Calculated properties

1. gaseous SiMe3(hfac), name: (hexafluoroacetylacetonato)trimethylsilane: binary-encounter-Bethe (BEB) theory on G0W0 levels//ωB97X-D3(BJ) (remark: not checked against measurements) electron-impact ionization rate constant (Maxwellian EEDF, T$_e$ = 2 eV) 3e-16 m³/s, electron-impact ionization rate constant (Maxwellian EEDF, T$_e$ = 3 eV) 3.1e-15 m³/s, electron-impact ionization rate constant (Maxwellian EEDF, T$_e$ = 5 eV) 2.5e-14 m³/s, electron-impact ionization rate constant (Maxwellian EEDF, T$_e$ = 10 eV) 1.6e-13 m³/s
2. polar orthorhombic (Pca21) ZrO2 with In on 6.25% of the cation sites and compensating vacancies on 1.56% of the O sites, (001) film at -2% biaxial strain, one quasi-random Zr30In2O63 cell, uniform polarization reversal through the tetragonal structure: r2SCAN+rVV10 transition-state volume per cation 33.13 Å3, calculated band gap (at the transition state) 3.93 eV
3. SiC (4H polytype, (000$\bar{1}$) surface, each top C singly H-terminated), etch step (*Si)3CH + HCl(g) → (*Si)3CCl + H2(g) (HCl replacing H), periodic slab with a lateral area of 0.98 nm²: transition-state theory on rev-vdW-DF2//r2SCAN+rVV10 (remark: r2SCAN+rVV10 missed its lab check on barriers; on the hexagonally stacked one of this polytype's two terraces) log10 of the forward rate per vacant site (s⁻¹) from the gas at a reactant partial pressure of 1 Torr and 25 °C -45.8, log10 of the forward rate per vacant site (s⁻¹) from the gas at a reactant partial pressure of 1 Torr and 250 °C -24.3, log10 of the forward rate per vacant site (s⁻¹) from the gas at a reactant partial pressure of 1 Torr and 600 °C -12.6, decadic logarithm of the barrier-crossing rate constant in s⁻¹ from the adsorbed state at 25 °C -39.5, decadic logarithm of the barrier-crossing rate constant in s⁻¹ from the adsorbed state at 250 °C -17.1
4. zinc-blende AlAs, vacancy on the As sublattice, net spin moment: 1 μB for charge 0, 0 μB for charge -1: DD-r2SCAN + one-dimensional multiphonon theory with HSE06 coupling (remark: one charge is never the lowest (negative U); other routes probably dominate; such values missed their lab check badly, and real capture can be far faster) electron capture cross section by direct multiphonon emission at 300 K for the defect in charge state 0 4.1e-20 cm²